According to DFT-PBEsol, the (010) surface of MnP-type PdSi (Pnma) (6.9 Å film) has a density of states within about 0.2 eV of the Fermi level of 0.368 states/eV per atom.